First-principles data

At the PET-OMat-S (machine-learned potential) level, a sheet of InSe (in-plane strain: +3%, biaxial) shows an E_strained − E_unstrained of 9.628 meV atom⁻¹ and an avg. in-plane σ_2D (tension > 0) of 0.844 N/m.
According to DFT-PBEsol, rhombohedral Al₄C₃ in R-3m (+3% axial strain in the [0001] direction) has an E_strained − E_unstrained of 10.76 meV atom⁻¹ and an axial stress under uniaxial loading (tensile positive) of 9.757 GPa.
According to SevenNet-l3i5 (machine-learned potential), trigonal Au₂Cu in P-3m1 (under biaxial strain of +1.5% in the (0001) plane, other dimensions fixed) has an E_strained − E_unstrained of 6.015 meV atom⁻¹ and an avg. in-plane stress (+ = tension) of 3.760 GPa.
At the DFT-PBE level, rhombohedral Al₂Ga₃Sb₅ in R3m (-1.5% axial strain in the [11-20] direction) shows an E_strained − E_unstrained of 1.700 meV atom⁻¹ and an axial stress under uniaxial loading (tensile positive) of -1.178 GPa.
At the PET-OMat-S (machine-learned potential) level, Na3BN2 in P21/c (+0.8% biaxial strain in the (100) plane) shows an E_strained − E_unstrained of 0.462 meV atom⁻¹ and an avg. in-plane stress (+ = tension) of 0.637 GPa.
At the PET-OMAD-S (machine-learned potential) level, monoclinic HfO₈Ti₃ in P2 (ε_biax = +1.5% in the (001) plane) shows an E_strained − E_unstrained of 4.796 meV atom⁻¹ and an avg. in-plane stress (+ = tension) of 4.681 GPa.
According to DFT-PBE, CuAu-ordered CuInS₂ in P-4m2 (-2% axial strain in the [100] direction) has an E_strained − E_unstrained of 1.897 meV atom⁻¹ and an axial stress under uniaxial loading (tensile positive) of -1.462 GPa.
According to optB88-vdW, monoclinic SSe₃W₂ in P2/m (ε_biax = +2% in the (001) plane) has an E_strained − E_unstrained of 11.41 meV atom⁻¹ and an avg. in-plane stress (+ = tension) of 4.278 GPa.
At the PET-OMAD-S (machine-learned potential) level, monoclinic GePt₂Ru₂Si₃ in Pm (ε_biax = -1.5% in the (001) plane) shows an E_strained − E_unstrained of 6.598 meV atom⁻¹ and an avg. in-plane stress (+ = tension) of -5.017 GPa.
At the PET-OMAD-S (machine-learned potential) level, monoclinic Hf₂N₂O in Cm (sheared by +2.25% between the [010] and [100] axes) shows an E_strained − E_unstrained of 2.502 meV atom⁻¹ and a tangential stress of 3.106 GPa.
At the DFT-PBEsol level, Nb4As3P in C2 (+0.8% biaxial strain in the (010) plane) shows an E_strained − E_unstrained of 2.221 meV atom⁻¹ and an avg. in-plane stress (+ = tension) of 2.767 GPa.
At the DFT-PBE level, rhombohedral As₅Ga₃In₂ in R3m (ε_biax = -2% in the (0001) plane) shows an E_strained − E_unstrained of 8.354 meV atom⁻¹ and an avg. in-plane stress (+ = tension) of -2.567 GPa.
According to SevenNet-l3i5 (machine-learned potential), tetragonal MoO₁₂W₃ in I4mm (ε_biax = +2.4% in the (001) plane) has an E_strained − E_unstrained of 23.51 meV atom⁻¹ and an avg. in-plane stress (+ = tension) of 10.59 GPa.
According to PET-OMat-S (machine-learned potential), rhombohedral AlCr₂NbSe₆ in R3 (under biaxial strain of +1.5% in the (0001) plane, other dimensions fixed) has an E_strained − E_unstrained of 3.892 meV atom⁻¹ and an avg. in-plane stress (+ = tension) of 1.904 GPa.
According to DFT-PBEsol, orthorhombic GeHf₂O₆ in C222 (ε_biax = +1.5% in the (100) plane) has an E_strained − E_unstrained of 2.472 meV atom⁻¹ and an avg. in-plane stress (+ = tension) of 1.231 GPa.
According to PET-OMat-S (machine-learned potential), trigonal C₂HfSiTa₂ in P3m1 (sheared by +1.5% between the [0001] and [1-100] axes) has an E_strained − E_unstrained of 0.285 meV atom⁻¹ and a tangential stress of 0.608 GPa.
At the PBE+D3(BJ) level, rhombohedral BiSb₃Te₆ in R3m (-3.6% axial strain in the [1-100] direction) shows an E_strained − E_unstrained of 6.647 meV atom⁻¹ and an axial stress under uniaxial loading (tensile positive) of -1.801 GPa.
At the DFT-PBEsol level, AgCuS in Cmcm (+2.4% uniaxial strain along [100], other dimensions held) shows an E_strained − E_unstrained of 3.714 meV atom⁻¹ and an axial stress under uniaxial loading (tensile positive) of 2.973 GPa.
According to PET-OMat-S (machine-learned potential), rhombohedral Mo₃Ta₃W in R3m (ε_biax = -1.5% in the (0001) plane) has an E_strained − E_unstrained of 7.384 meV atom⁻¹ and an avg. in-plane stress (+ = tension) of -4.769 GPa.
According to DFT-PBEsol, trigonal HgSe₂Zn in P3m1 (sheared by +3% between the [11-20] and [1-100] axes) has an E_strained − E_unstrained of 1.161 meV atom⁻¹ and a tangential stress of 0.502 GPa.
According to EAM (force field), orthorhombic AlCu₂Ti₃ in Pmmn (+2.4% [010] uniaxial strain, lateral dimensions fixed) (remark: doubtful: it relaxed to a cell whose proportions differ from the given one's by over 8%) has an E_strained − E_unstrained of 2.569 meV atom⁻¹ and an axial stress under uniaxial loading (tensile positive) of 2.103 GPa.
At the PET-MAD-S 1.6 (machine-learned potential) level, rutile F₂Mg (ε_biax = +3% in the (001) plane) shows an E_strained − E_unstrained of 11.46 meV atom⁻¹ and an avg. in-plane stress (+ = tension) of 5.377 GPa.
At the PET-OMat-S (machine-learned potential) level, monoclinic CoGe₇Ni₇Si in Cm (ε_biax = +0.75% in the (100) plane) shows an E_strained − E_unstrained of 0.558 meV atom⁻¹ and an avg. in-plane stress (+ = tension) of 0.855 GPa.
At the DFT-PBEsol level, PtNi4Zn5 in C2/m (+3% uniaxial strain along [100], other dimensions held) shows an E_strained − E_unstrained of 8.009 meV atom⁻¹ and an axial stress under uniaxial loading (tensile positive) of 7.109 GPa.
According to PET-OMAD-S (machine-learned potential), Ca3AsSb in Pmm2 (-1% biaxial strain in the (001) plane) has an E_strained − E_unstrained of 1.429 meV atom⁻¹ and an avg. in-plane stress (+ = tension) of -0.675 GPa.
At the GFN1-xTB (tight binding) level, monoclinic AlGa₅N₆ in Cm (under biaxial strain of +2.4% in the (010) plane, other dimensions fixed) shows an E_strained − E_unstrained of 10.17 meV atom⁻¹ and an avg. in-plane stress (+ = tension) of 5.012 GPa.
According to PET-OMat-S+D3(BJ) (machine-learned potential), LiNbO3-type GeO₃Zn in R3c (ε_biax = +2% in the (10-10) plane) has an E_strained − E_unstrained of 8.011 meV atom⁻¹ and an avg. in-plane stress (+ = tension) of 6.429 GPa.
According to PET-OMat-S (machine-learned potential), monoclinic CdO₃Zn₂ in Cm (+2% [010] uniaxial strain, lateral dimensions fixed) has an E_strained − E_unstrained of 2.579 meV atom⁻¹ and an axial stress under uniaxial loading (tensile positive) of 2.931 GPa.
According to PET-OMat-S (machine-learned potential), trigonal Ge₂Pt₃SiTi₃ in P3m1 (ε_biax = +1% in the (0001) plane) has an E_strained − E_unstrained of 3.152 meV atom⁻¹ and an avg. in-plane stress (+ = tension) of 2.826 GPa.
According to DFT (LDA), zinc-blende CdSe (+0.5% axial strain in the [110] direction) has an E_strained − E_unstrained of 0.101 meV atom⁻¹ and an axial stress under uniaxial loading (tensile positive) of 0.241 GPa.
At the MACE-MPA-0 (machine-learned potential) level, SrCuOS in Pm (-2% uniaxial strain along [100]) shows an E_strained − E_unstrained of 1.270 meV atom⁻¹ and an axial stress under uniaxial loading (tensile positive) of -1.087 GPa.
According to DFT-PBEsol, SrHfBi2Sb2 in Aem2 (+1.5% biaxial strain in the (100) plane) (remark: doubtful) has an E_strained − E_unstrained of 4.242 meV atom⁻¹.